Simulation summary

Calculations on Fe$_4$B (space group No. 14) (double counting: fixed, kelvin: 600) with PBEsol+DMFT at 600 K with a fixed double counting yield a magnetic-ion character at the poorer band edge in DMFT, set to 0 if gapless or if a wide band determines the gap of 0.0 %.
With r2SCAN meta-GGA, we obtain for Y3Ni2Ge3Si (space group P-62m) a volume of 19.1 Å³ per atom.
With r2SCAN meta-GGA, we obtain for KFe$_2$S$_4$ (space group No. 87) a theoretical density of 2.79 g/cm3, an E$_{compound}$ − E$_{competing}$ phases of 101 meV per atom, a cohesive energy of 3.86 eV atom⁻¹ and a Fermi-level density of states of 0.54 per eV per atom.
Calculations on BaPtSb (space group No. 194) with r2SCAN meta-GGA yield a shear modulus G of 24 GPa and a modulus of elasticity of 64 GPa.
Calculations on SbAsO4 (space group P21/m) with HSE06 hybrid DFT yield a calculated VBM–CBM gap of 4.70 eV.
Calculations on K$_2$MnO$_3$ (space group No. 63) with r2SCAN+rVV10 yield a net spin moment of 0.00 Bohr magnetons per atom.
With r2SCAN meta-GGA, we obtain for Ca$_3$As$_4$ (space group No. 43) an electronic dielectric permittivity ε$_{el}$ (r2SCAN meta-GGA) of 11.49.
With HSE06 hybrid DFT, we obtain for Lu$_3$NiO$_6$ (space group No. 36) a Heyd–Scuseria–Ernzerhof (HSE06) energy gap E$_g$ of 2.74 eV.
With r2SCAN+rVV10, we obtain for FeHfI$_3$Cl$_3$ (space group No. 31) a formation energy of -1.27 eV atom⁻¹.
With the RPA on formation and cohesion (on PBEsol's orbitals), we obtain for YRhB4 (space group Pbam) a RPA cohesive energy of 5.90 eV atom⁻¹ and a ΔE$_f$^RPA of -0.66 eV atom⁻¹.
With r2SCAN meta-GGA, we obtain for KLiZrF$_6$ (space group No. 71) a theoretical density of 3.21 g/cm3, an E$_{compound}$ − E$_{competing}$ phases of 28 meV per atom and a cohesive energy of 5.16 eV atom⁻¹.
Calculations on KNaMn2O4 (space group P21/m) with r2SCAN+rVV10 yield a net spin moment of 0.00 Bohr magnetons per atom.
Calculations on KAgNi$_2$F$_6$ (space group No. 225) with r2SCAN+U fit to orders yield a magnon bandwidth from energy mapping of 74 meV, a θ$_{CW}$ (fit to energies of magnetic configurations) of -311 K, a magnon speed from a fit to the energies of magnetic configurations of 25.9 km/s and a Néel temperature in the mean-field approximation from a fit to the energies of magnetic configurations of 290 K.
Calculations on Ti$_2$Cu (space group No. 139) with r2SCAN meta-GGA yield a theoretical density of 5.80 g/cm3, an E$_{compound}$ − E$_{competing}$ phases of -21 meV per atom, a cohesive energy of 4.54 eV atom⁻¹ and a Fermi-level density of states of 0.45 per eV per atom.
Calculations on TlNiCl$_3$ (space group No. 194) with r2SCAN+rVV10 yield a theoretical density of 5.34 g/cm3, an E$_{compound}$ − E$_{competing}$ phases of -15 meV per atom and a cohesive energy of 3.42 eV atom⁻¹.
With HSE06 hybrid DFT, we obtain for AgCuI$_2$ (space group No. 111) a calculated lowest direct bandgap of 2.59 eV.